Computed values

formula & symmetry & system & functional & remark & result \\
\hline
rutile GeO2 & - & N replacing O adjacent to Al replacing Ge, charge +1, spin 1/2, about C1 symmetry, nucleus: O with 2 Ge at 1.85 to 1.87 Å and 1 Al at 1.92 Å, 2.39 Å from the atom with the most spin & PBEsol on HSE06 geometries & this charge is never the stable one & ¹⁷O isotropic hyperfine coupling constant -6.20 MHz; ¹⁷O dipolar hyperfine coupling T (A∥ = a_iso + 2T) -16.9 MHz; ¹⁷O CQ 5.57 MHz; spin density integrated over the atom's Voronoi cell 0.101 electrons \\
monoclinic ZrO2 & No. 14 & Pb replacing Zr, charge +1, spin 1/2, about C1 symmetry, nucleus: O with 2 Zr at 2.07 to 2.18 Å and 1 Pb at 2.11 Å, 3.03 Å from the atom with the most spin & r2SCAN on HSE06 geometries & in a test radical the isotropic part was over 25% off the all-electron value & ¹⁷O isotropic hyperfine coupling constant -1.68 MHz; ¹⁷O dipolar hyperfine coupling T (A∥ = a_iso + 2T) -3.83 MHz \\